DFT results

With r2SCAN, we obtain for hydrogen interstitial (H_i) in a-In-Si-Zn-O with In:Si:Zn = 3:1:2 (remark: a learned potential made the glass; not checked against measurements; the RPA puts such levels lower in energy) an inter-sample SD of the (+1/-1) defect transition level from each charge state's minimum-energy site (non-hydride configurations excluded at q = -1) of 0.14 eV. Calculations on hydrogen interstitial (H_i) in amorphous In-Sn oxide with In:Sn = 9:1 with HISS (remark: a learned potential made the glass; not checked against measurements; some of its traps are shallow in r2SCAN, and may ionise in a larger cell) yield a sample-to-sample standard deviation of the ε(+1/-1) charge transition level, each charge state at its most stable site of 0.07 eV.